Computed values

hybrid DFT (HSE06) predicts that TlHfS2Cl (space group P21/m) has a calculated band gap of 2.14 eV.

hybrid DFT (HSE06) predicts that CaMg2WO6 (space group R3) has a calculated band gap of 4.93 eV.

hybrid DFT (HSE06) predicts that C6H7K2NO9S (space group P-1, No. 2) has a calculated band gap of 2.74 eV.

hybrid DFT (HSE06) gives Ca(AsF6)(BF4) (space group Pnma, No. 62) a calculated band gap of 7.94 eV.

DFT (r2SCAN) predicts that Am(IO3)3 (space group P21/c, No. 14) has a calculated band gap of 0.71 eV.

hybrid DFT (HSE06) gives RbAgMnSe2 (space group Cmme, No. 67) a calculated band gap of 2.69 eV.

hybrid DFT (HSE06) predicts that RbCaScBr6 (space group P-31c, No. 163) has a calculated band gap of 4.92 eV.

hybrid DFT (HSE06) gives Cs4PbSn3Cl12 (space group Im-3m, No. 229) a calculated band gap of 1.48 eV.

r²SCAN+rVV10 gives CsAgSnBr6 (space group P312, No. 149) a calculated band gap of 1.50 eV.

DFT (r2SCAN) gives ScZrAg (space group C2/m, No. 12) a calculated band gap of 0.00 eV.

DFT (r2SCAN) gives Sc4InGaN2 (space group P-6m2, No. 187) a calculated band gap of 0.00 eV.

hybrid DFT (HSE06) gives In2TiTa2Se6 (space group C2/m, No. 12) a calculated band gap of 0.00 eV.

hybrid DFT (HSE06) gives BaY2F8 (space group P4/mmm) a calculated band gap of 8.44 eV.

hybrid DFT (HSE06) gives SmMoO4Br (space group P-1, No. 2) (remark: 4f levels left out) a calculated band gap of 2.89 eV.

DFT (r2SCAN) predicts that Mg3In2Ga4 (space group C2/c, No. 15) has a calculated band gap of 0.00 eV.

DFT (r2SCAN) predicts that Ta5P3 (space group Pnma, No. 62) has a calculated band gap of 0.00 eV.